DFT results

monoclinic Ge1 O5 Sc2 (space group #15), uniaxial strain ∥ [010]: +2% | r2SCAN | lowest q = 0 optical phonon frequency ν$_{opt}$ (minus sign if imaginary) 99.86 cm-1 | mean electronic dielectric constant ε$_∞$ 3.674 | long-wavelength refractive index n$_∞$ averaged over polarisation directions 1.917